DFT results

When RhAl [Pm-3m, cubic] (in shear on (110) along [001], other stresses relaxed) is calculated with r2SCAN meta-GGA, the small-strain shear modulus is 123 GPa.

When SiO2 [P41212, tetragonal] (α-cristobalite structure, in shear on (001) along [010], other stresses relaxed) is calculated with r2SCAN meta-GGA, the small-strain shear modulus is 76 GPa.